Simulation summary

| crystal | space group | system | theory | mean distance from O to 2 Si neighbours (for one of the defect's two O, 64-site cell, one k-point) [Å] | mean distance from O to 2 Si neighbours (for the other of the defect's two O, 64-site cell, one k-point) [Å] |
|---|---|---|---|---|---|
| diamond cubic Si | Fd-3m | interstitial O next to interstitial O, charge 0, Cs symmetry | RPBE at r2SCAN's lattice | 1.655 | 1.665 |